* AsCNbV (P63mc): r2SCAN Nb 4d orbital occupancy per atom 4.2, V 3d orbital occupancy per atom 3.9, centroid of the occupied V 3d PDOS (EF = 0) -2.90 eV, C 2p orbital occupancy per atom 3.3, centroid of the occupied C 2p PDOS (EF = 0) -4.61 eV, As 4s orbital occupancy per atom 1.6